1. Cu3Au(111) on Al2O3(11−20) (corundum structure): r²SCAN+rVV10 equilibrium interfacial distance d0 1.96 Å
2. LaGaO3(120) (orthorhombic perovskite type) with a Pt(111) overlayer: r²SCAN+rVV10 equilibrium interfacial distance d0 1.90 Å
3. YF3(111) (β-YF3 type) with a Ti(0001) overlayer: r²SCAN+rVV10 equilibrium interfacial distance d0 1.55 Å
4. GeO2(110) (rutile structure) with a Re(0001) overlayer: r²SCAN+rVV10 equilibrium interfacial distance d0 2.07 Å